DFT results

amorphous ternary oxide containing indium and zinc in a mole ratio of 1 to 2, O atom (bonded to 1 In and 3 Zn; 3.16 Å from the defect) at an O vacancy holding one H (charge +1; as H on metal; the missing O was bonded to 2 In and 2 Zn; nearest metals Zn at 1.9 Å, In at 2.3 Å, Zn at 2.6 Å, In at 2.7 Å and Zn at 3.1 Å) by HSE06 on r2SCAN geometries (remark: such values missed their lab check; a learned potential made the glass) → ¹⁷O C_Q -2.43 MHz
non-crystalline In–Ga–Zn oxide with [In]:[Ga]:[Zn] = 1:3:6, O atom (bonded to 2 In and 2 Zn; 3.77 Å from the defect) at an O vacancy with one H 4.0 Å away (charge -1; as H on metal; the missing O was bonded to 2 Ga and 2 Zn; the metals nearest to the vacant site are Ga at 1.3 Å, Zn at 1.8 Å, Zn at 2.0 Å, Zn at 3.1 Å and Ga at 3.6 Å) by HSE06 on r2SCAN geometries (remark: such values missed their lab check; a learned potential made the glass; metals trap two of the electrons, and in HSE06 such forms are almost never as stable as charge +1; includes a lasting rearrangement of the glass) → ¹⁷O C_Q 3.37 MHz
amorphous In2O3, O atom (bonded to 4 In at 2.10 to 2.20 Å), defect-free, quenched sample 6 by LAK on r2SCAN geometries (remark: such values missed their lab check; a learned potential made the glass) → ¹⁷O C_Q -1.45 MHz
non-crystalline In–Ga–Zn oxide with [In]:[Ga]:[Zn] = 3:2:1, O atom (bonded to 2 In and 1 Ga at 1.83 to 2.20 Å), defect-free, quenched sample 3 by r2SCAN with semicore states (remark: such values missed their lab check; a learned potential made the glass) → ¹⁷O C_Q 3.86 MHz
amorphous InGaZnO4 quenched at 3 K/ps, O atom (bonded to 2 In and 2 Zn; 2.79 Å from the defect) at an O vacancy holding two H (charge 0; as two H on metals; the missing O was bonded to 2 In and 2 Zn; nearest metals In at 2.0 Å, Zn at 2.0 Å, Zn at 2.2 Å, In at 2.7 Å and Ga at 3.3 Å) by LAK on r2SCAN geometries (remark: such values missed their lab check; a learned potential made the glass) → ¹⁷O C_Q 2.37 MHz
amorphous ternary oxide containing gallium and zinc in a mole ratio of 1 to 1, O atom (bonded to 1 Ga and 3 Zn at 1.92 to 2.18 Å), defect-free, quenched sample 4 by LAK on r2SCAN geometries (remark: such values missed their lab check; a learned potential made the glass) → ¹⁷O C_Q -2.37 MHz
amorphous ternary oxide containing indium and zinc in a mole ratio of 1 to 1, O atom (bonded to 2 In and 2 Zn; 3.78 Å from the defect) at interstitial H (charge -1; as a hydroxyl; nearest metals In at 2.5 Å, In at 2.7 Å, In at 2.8 Å, In at 2.8 Å and In at 3.1 Å) by r2SCAN meta-GGA (remark: such values missed their lab check; a learned potential made the glass; it may ionize in a larger cell; metals trap two of the electrons, and in HSE06 such forms are almost never as stable as charge +1) → ¹⁷O C_Q 2.04 MHz, asymmetry parameter η of the electric field gradient tensor 0.53
amorphous In-Zn oxide (In:Zn = 2:1), O atom (bonded to 3 In; to 4 In without the defect; 2.30 Å from the defect) at an O vacancy (charge +2; the missing O was bonded to 3 In; nearest metals In at 2.1 Å, In at 2.5 Å, In at 2.8 Å, Zn at 3.0 Å and Zn at 3.3 Å) by r2SCAN meta-GGA (remark: such values missed their lab check; a learned potential made the glass; includes a lasting rearrangement of the glass) → ¹⁷O C_Q 3.49 MHz, asymmetry parameter η of the electric field gradient tensor 0.45
non-crystalline Ga2O3, O atom (bonded to 4 Ga; 3.88 Å from the defect) at interstitial H (charge -1; as a hydroxyl; nearest metals Ga at 2.4 Å, Ga at 2.6 Å, Ga at 2.8 Å, Ga at 2.8 Å and Ga at 2.9 Å) by LAK on r2SCAN geometries (remark: such values missed their lab check; a learned potential made the glass; metals trap two of the electrons) → ¹⁷O C_Q 2.93 MHz
amorphous In-Ga oxide (In:Ga = 1:1), O atom (bonded to 1 In and 2 Ga at 1.86 to 2.15 Å) (the lower in coupling of 2 such), defect-free, quenched sample 6 by r2SCAN with semicore states (remark: such values missed their lab check; a learned potential made the glass) → ¹⁷O C_Q 4.31 MHz
non-crystalline In–Ga–Zn oxide with [In]:[Ga]:[Zn] = 2:1:3, O atom (bonded to 4 Zn at 1.90 to 2.14 Å), defect-free, quenched sample 5 by r2SCAN with semicore states (remark: such values missed their lab check; a learned potential made the glass) → ¹⁷O C_Q -2.75 MHz
amorphous ternary oxide containing indium and gallium in a mole ratio of 2 to 1, O atom (bonded to 2 In and 1 Ga; 3.68 Å from the defect) at an O vacancy holding two H (charge +2; as one H on metal and a hydroxyl; the missing O was bonded to 2 In and 1 Ga; nearest metals Ga at 1.9 Å, In at 2.2 Å, In at 2.2 Å, In at 3.4 Å and In at 3.7 Å) by r2SCAN meta-GGA (remark: such values missed their lab check; a learned potential made the glass) → ¹⁷O C_Q 5.81 MHz, asymmetry parameter η of the electric field gradient tensor 0.50
non-crystalline In–Ga–Zn oxide with [In]:[Ga]:[Zn] = 3:1:1, O atom (bonded to 2 In, 1 Ga and 1 Zn at 1.88 to 2.53 Å), defect-free, quenched sample 6 by LAK on r2SCAN geometries (remark: such values missed their lab check; a learned potential made the glass; the sign means little, as η is near 1) → ¹⁷O C_Q 2.65 MHz
amorphous ternary oxide containing gallium and zinc in a mole ratio of 5 to 1, O atom (bonded to 3 Ga at 1.89 to 1.91 Å), defect-free, quenched sample 4 by LAK on r2SCAN geometries (remark: such values missed their lab check; a learned potential made the glass) → ¹⁷O C_Q 5.73 MHz
non-crystalline In–Ga–Zn oxide with [In]:[Ga]:[Zn] = 5:1:6, O atom (bonded to 1 In and 3 Zn; 3.81 Å from the defect) at interstitial H (charge +1; as a hydroxyl; nearest metals Zn at 2.4 Å, Zn at 2.4 Å, In at 2.6 Å, Ga at 2.7 Å and In at 2.9 Å) by r2SCAN meta-GGA (remark: such values missed their lab check; a learned potential made the glass) → ¹⁷O C_Q 1.84 MHz, asymmetry parameter η of the electric field gradient tensor 0.55
amorphous Ga-Zn oxide (Ga:Zn = 1:2), O atom (bonded to 4 Zn; 3.09 Å from the defect) at an O vacancy (charge +2; the missing O was bonded to 1 Ga and 2 Zn; nearest metals Zn at 1.9 Å, Ga at 2.2 Å, Zn at 2.6 Å, Ga at 3.2 Å and Ga at 3.9 Å) by HSE06 on r2SCAN geometries (remark: such values missed their lab check; a learned potential made the glass; includes a lasting rearrangement of the glass) → ¹⁷O C_Q 1.92 MHz